First-principles data

r2SCAN meta-GGA gives Y2Rh2In (Immm) a volume of 21.3 Å^3/atom.